[HSE] alpha-quartz SiO2 (space group P3221), Sc on Si's site, charge +1, spin 1, about C1 symmetry, nucleus: O with 2 Si at 1.62 Å, 5.2 Å from the atom with the most spin (remark: a lower, rearranged state exists): l = 1 component of the spin population in the atom's PAW sphere = 0.095 electrons
[HSE] m-HfO2, Fe_i center, charge 0, spin 1, about C1 symmetry, nucleus: O with 3 Hf at 2.06 to 2.11 Å, 2.41 Å from the atom with the most spin: l = 1 component of the spin population in the atom's PAW sphere = 0.017 electrons